formula & functional & remark & net QTAIM charge on the adsorbate [e] & change in work function due to adsorption of one adsorbate per 1.44 nm² [eV] & highest harmonic vibrational frequency of the adsorbate [1/cm] \\
\hline
CHOH adsorbed on the Si/Ti-terminated Ti5Si3(0001) surface & rev-vdW-DF2 & the program warned about an electronic state & -1.03 & -0.11 & 3574 \\